DFT results

Compound & Case & Functional & Remark & Result \\
\hline
SiO$_2$/Si(001) & Si dangling bond (backed by three Si, a model of the Pb1 centre) with added CH3 near the interface, 0.7 angstroms inside the silicon from interface 2 & HISS & one site in one model; the site was built around H, so may be tight; a lower structure may be missing; not checked against measurements & CH$_3$-radical binding energy (bound if >0), q = 0 before and after binding 2.90 eV; binding energy (positive if bound) relative to a free CH3 radical (Fermi level at the VBM of Si) 2.90 eV; binding energy (positive if bound) relative to a free CH3 radical (Fermi level at mid-gap of Si) 2.90 eV; binding energy (positive if bound) relative to a free CH3 radical (Fermi level at the CBM of Si) 2.78 eV \\
Si dangling bond (backed by one Ge, one O and one Si) with added CH3 near the interface of HfO2/SiO2 on Si0.75Ge0.25(001) strained to Si & distance into Si$_{0.75}$Ge$_{0.25}$ from interface 1: 0.6 Å (upper (001) face of Si$_{0.75}$Ge$_{0.25}$, SiO$_2$ overlayer) & HISS & one site in one model; the site was built around H, so may be tight; a lower structure may be missing; not checked against measurements & CH$_3$-radical binding energy (bound if >0), q = 0 before and after binding 2.76 eV; binding energy (positive if bound) relative to a free CH3 radical (Fermi level at the VBM of Si0.75Ge0.25) 2.42 eV; binding energy (positive if bound) relative to a free CH3 radical (Fermi level at mid-gap of Si0.75Ge0.25) 2.76 eV; binding energy (positive if bound) relative to a free CH3 radical (Fermi level at the CBM of Si0.75Ge0.25) 2.76 eV \\